{"formula": "strontium oxide (SrO)", "case": "(10-11) film, roughly 15 angstroms thick", "xc": "HSE06", "calculated minimum direct energy gap [eV]": 3.161}